First-principles data

r²SCAN predicts that dissolved Li in TiC (space group Fm-3m) (rich limits set by the pure elements or spontaneous vacancies, ignoring other compounds) (remark: this method missed its lab check; this route is in doubt) has a Q (V_Ti mechanism, equilibrium, Ti-rich, from the most stable site) of 9.51 eV and a C-rich equilibrium activation enthalpy of diffusion via V_Ti, with its most stable site as the zero of energy of 7.90 eV.